- [Cu(C<sub>6</sub>H<sub>4</sub>N<sub>3</sub>)(H<sub>2</sub>O)](aq), linear, singlet, ligand bound by 1 ring N; ligand, in any protonation state: benzotriazole: B3LYP-D4/C-PCM with 12 explicit outer waters mean bond length from Cu to the ligand's ring N 1.877 Å, mean bond length from Cu to water 1.909 Å, number of hydrogen bonds donated to the outer waters 2, number of hydrogen bonds accepted from the outer waters 3